| compound | space group | case | method | remark | surface energy [J/m2] |
|---|---|---|---|---|---|
| Mn$_2$CoAs$_3$ | P6$_3$/mmc, No. 194 | (10-13) surface plane | r2SCAN meta-GGA | - | 1.0 |
| Zr$_{21}$S$_8$ | I4/m, No. 87 | (4 1 1) surface plane | r2SCAN meta-GGA | - | 1.7 |
| Zr$_2$IrAl$_3$ | R-3m, No. 166 | (12-32) surface plane | r2SCAN meta-GGA | - | 2.1 |
| YCoSi$_2$ | Cmcm, No. 63 | (1 1 1) surface plane, NSP calculation | r2SCAN meta-GGA | - | 1.6 |
| Ag$_3$As$_2$O$_7$ | C2/c, No. 15 | (1 1 1) surface plane | r2SCAN meta-GGA | perhaps lowered by a distortion | 0.5 |
| ZrTaN$_2$ | P6$_3$/mmc, No. 194 | (20-21) surface plane | r2SCAN meta-GGA | - | 2.0 |
| beta-cesium tin triiodide | - | (1 0 2) surface plane | r²SCAN+rVV10 | - | 0.2 |
| Al$_5$Si$_{18}$C$_{20}$PN$_4$ | P1, No. 1 | (1 0 1) surface plane | r2SCAN meta-GGA | may be polar | 3.4 |
| Sr$_{23}$SiO$_{24}$ | Amm2, No. 38 | (3 0 1) surface plane | r2SCAN meta-GGA | may be polar | 0.6 |
| Rb$_2$Na | P6$_3$/mmc, No. 194 | (10-11) surface plane | r²SCAN+rVV10 | - | 0.1 |
| Mn$_2$C | P-31m, No. 162 | (10-11) surface plane | r2SCAN meta-GGA | - | 1.9 |
| YPd2Si | Pnma | (110) surface | DFT (PBEsol) | - | 1.5 |
| La$_2$Mo$_3$S$_{12}$ | P-42$_1$m, No. 113 | (1 0 1) surface plane | r2SCAN meta-GGA | - | 0.2 |
| ZnAl$_2$ | P-3m1, No. 164 | (0001) surface plane | r2SCAN meta-GGA | - | 0.8 |
| SrTa$_2$Se$_4$ | Pbcm, No. 57 | (0 1 0) surface plane | r²SCAN+rVV10 | may be polar | 1.1 |
| Mo3N4 | P63/m | (21-30) surface | r2SCAN meta-GGA | - | 1.3 |
| Heusler Ru$_2$FeSn | - | (3 3 1) surface plane | r2SCAN meta-GGA | - | 2.2 |
| CaYZn$_{17}$ | R3m, No. 160 | (01-11) surface plane | r2SCAN meta-GGA | - | 1.1 |
| Ni8Al2Si | I4/mmm | (116) surface, no spin | r2SCAN meta-GGA | - | 2.1 |
| NaBaAlWO$_6$ | F-43m, No. 216 | (1 1 0) surface plane | r2SCAN meta-GGA | - | 1.0 |
| Mg5InAl9Te20 | I-4 | (212) surface | r²SCAN+rVV10 | - | 0.6 |
| YMgNiBi$_2$ | R3m, No. 160 | (01-12) surface plane, NSP calculation | r²SCAN+rVV10 | - | 1.0 |
| lanthanum disilicate | C2/m, No. 12 | (1 0 0) surface plane | r2SCAN meta-GGA | - | 0.9 |
| Sc3NiPt2 | P-3m1 | (10-13) surface, no spin | r2SCAN meta-GGA | - | 1.4 |
| Ti$_8$Ga$_5$N$_4$ | P-6m2, No. 187 | (0001) surface plane | r2SCAN meta-GGA | - | 1.4 |
| Be$_2$InSi$_2$N$_5$ | C2, No. 5 | (2 0 1) surface plane | r2SCAN meta-GGA | - | 2.2 |
| Hf$_2$ZrTa$_2$FeOs$_6$Ir$_3$Al$_5$ | P1, No. 1 | (2 1 1) surface plane, NSP calculation | r2SCAN meta-GGA | may be polar | 3.0 |
| LiPb$_3$SiSe$_4$I$_3$ | P6$_3$, No. 173 | (10-10) surface plane | r2SCAN meta-GGA | - | 0.1 |
| Zr3Au4Sn4 | P-43m | (100) surface | r2SCAN meta-GGA | may be polar | 1.3 |
| Os$_3$Ir$_2$B | P-6m2, No. 187 | (0001) surface plane | r2SCAN meta-GGA | - | 2.5 |
| ScAl$_3$C$_3$ | P6$_3$/mmc, No. 194 | (20-21) surface plane | r2SCAN meta-GGA | may be polar | 2.2 |
| LuPd | Cmcm | (001) surface | r²SCAN+rVV10 | - | 1.6 |